Within r²SCAN+rVV10, a freestanding (010)-oriented Hf₀.₅Zr₀.₅O₂ thin film 6 cation layers thick, cut from the ferroelectric orthorhombic Pca2_1 phase (polar axis c, Hf and Zr in alternate planes, with 2 × (O added as a peroxide) on each face per 27 Å² cell) (remark: not checked against measurements) is found to have a magnitude of the out-of-plane cation–anion polar displacement at the film center of 0.004 Å.